We ran PET-OMAD-S (machine-learned potential) on trigonal GaScBN3 (P3m1, #156) and found that its formation energy is -0.76 eV per atom.
When α-Cs3Sb2Cl9 (P-3m1) is calculated with PET-OMat-S (machine-learned potential), the formation energy is -1.62 eV per atom.
When Be2Pd3 (Fmmm) is calculated with PET-OMAD-S (machine-learned potential), the formation energy is -0.59 eV per atom.
When orthorhombic zirconium(IV) silicate (Ima2, #46) is calculated with MACE-MPA-0 (machine-learned potential), the formation energy is -3.05 eV per atom. Experiment gives ZrSiO4 (tetragonal, I41/amd) a formation enthalpy of -1990 kJ/mol.
When TaZr2C2N (P3m1) is calculated with TPSS (remark: doubtful: it includes the strain energy of another functional's geometry), the formation energy is -1.14 eV per atom.
We ran PBEsol on tetragonal ScCu2 (I4/mmm, #139) and found that its formation energy is -0.25 eV per atom.
We ran PBEsol on Sc2YN3 (I4/mmm) (remark: doubtful: it includes the strain energy of another functional's geometry) and found that its formation energy is -1.97 eV per atom.
When orthorhombic copper thiogallate (Ama2, #40) is calculated with LAK (remark: doubtful: it includes the strain energy of another functional's geometry), the formation energy is -0.76 eV per atom.
We ran r2SCAN on Cs3AuS (P63/mmc) and found that its formation energy is -0.73 eV per atom.
We ran PBEsol on tetragonal MgFeO2 (P4/mmm, #123) and found that its formation energy is -1.67 eV per atom.
When monoclinic In2Ga3AlAs6 (Cm, #8) is calculated with PBE, the formation energy is -0.32 eV per atom.
We ran LDA on triclinic SbAsNb2O8 (P1, #1) and found that its formation energy is -2.36 eV per atom.